r²SCAN molecular dynamics run on Si(111), with one H on each top Si atom, then modified (added H: 6.9 per nm²), recoil ejection of H from the surface, kick along the outward normal to the H atom, which has 1 H-Si bond to the surface and is outermost, 1.15 nm² cell at 0 K (remark: not checked against measurements) finished: outward kinetic energy left to the H once it has escaped (estimated after a recoil of 4.243 eV) = 0.00 eV, outward kinetic energy left to the H once it has escaped (estimated after a recoil of 4.476 eV) = 0.17 eV, outward kinetic energy left to the H once it has escaped (estimated after a recoil of 5.652 eV) = 1.48 eV
r²SCAN molecular dynamics run on monoclinic HfO2(-111), initially bare, with 0.8 HBr per nm² added, recoil ejection of H from the surface, T = 0 K, cell area A = 1.31 nm², outward recoil ⊥ surface, H bound to 1 surface O, height −0.39 Å relative to the topmost atom (remark: not checked against measurements) finished: outward kinetic energy left to the H once it has escaped (estimated after a recoil of 5.704 eV) = 0.12 eV, outward kinetic energy left to the H once it has escaped (estimated after a recoil of 7.562 eV) = 2.15 eV